Computed values

When Al₃Te₅ [P1̄, triclinic] is calculated with DFT (r2SCAN), the calculated density is 4.36 g cm⁻³ and the cohesive energy of the solid is 3.21 eV/atom.

When CaHfNi2Sb2 [I-42d] is calculated with DFT (r2SCAN), the compression modulus is 98 GPa.

When Cu₃Au₂ [I4/mmm, tetragonal] is calculated with r²SCAN+rVV10, the ħω_p (largest principal component) is 8.23 eV.

When VRhGe(210) surface [F4̄3m, cubic] is calculated with r²SCAN+rVV10, the surface formation energy is 2.3 J m-2.

When CoRuSi₂ [P4/mmm, tetragonal] is calculated with DFT (r2SCAN) (remark: the magnetic order is undecided), the maximum local magnetic moment is 1.06 Bohr magnetons, the saturation magnetisation μ_0M_s is 0.25 T, the modulus of the electron spin polarization P(EF) is 34 % and the E(lowest non-FM order) − E(FM) is 0.0 meV per magnetic atom.

When Fe₈Co₇Pd(210) surface [Pm3̄m, cubic] is calculated with DFT (r2SCAN), the surface formation energy is 2.6 J m-2.

When KCoMn₂O₆ [C2/m, monoclinic] is calculated with r²SCAN+U, the calculated VBM–CBM gap is 2.5 eV.

We ran hybrid DFT (HSE06) on BeV₄Se₇S [R3m, rhombohedral] and found that its calculated VBM–CBM gap is 0.9 eV.